Computed values

Within HISS + transition-state theory with a kT/h prefactor, a Si_3≡C• defect near the interface of SiO2 on the polar faces of 4H-SiC (0.8 Å into the 4H-SiC from interface 2, the C face, (000-1), of 4H-SiC against SiO2, total charge 0, reaction: C-H + H2O → C-OH + H2) (remark: one path at one site in one model; an end point may not be fully relaxed; more than one step, with one saddle converged; not checked against measurements) is found to have a log10 of the forward rate constant (s⁻¹) from the ZPE-corrected barrier at 125 °C of -45.1 and a log10 of the forward rate constant (s⁻¹) from the ZPE-corrected barrier at 400 °C of -21.2. a Si dangling bond (backed by two Si and one O) near the interface of SiO2 on Si(001) (model 3) (0.7 Å into the Si from interface 2, total charge 0, reaction: Si-H → H in one of that atom's back bonds) was studied in RPBE + transition-state theory with a kT/h prefactor (remark: one path at one site in one model; the same calculation in HSE06 missed its lab check), where its log10 of the forward rate constant (s⁻¹) from the ZPE-corrected barrier at 125 °C equals -8.7 and its log10 of the forward rate constant (s⁻¹) from the ZPE-corrected barrier at 400 °C equals 0.4. V_O near the SiO2/Si0.75Ge0.25(001) interface, Si0.75Ge0.25 strained to Si (0.1 Å into the amorphous SiO2 from interface 1, total charge 0, reaction: Si-Si + H2 → Si-H + H-Si) was studied in RPBE + transition-state theory with a kT/h prefactor (remark: one path at one site in one model; not checked against measurements), where its log10 of the forward rate constant (s⁻¹) from the ZPE-corrected barrier at 125 °C equals -14.5, its log10 of the forward rate constant (s⁻¹) from the ZPE-corrected barrier at 400 °C equals -3.0, its log10 of the ZPE-corrected reverse rate constant in s⁻¹ at 125 °C equals -16.7 and its log10 of the ZPE-corrected reverse rate constant in s⁻¹ at 400 °C equals -4.4.